RhSnIrO6 (P42nm) | HSE06 | largest absolute integrated magnetization in any Ir atomic sphere: 0.78 μB | largest absolute integrated magnetization in any O atomic sphere: 0.12 μB
MgRu2Si2 (I4/mmm) | r2SCAN | imaginary dielectric function ε2 (interband only) at 3 eV: 9.1 | imaginary dielectric function ε2 (interband only) at 5 eV: 8.9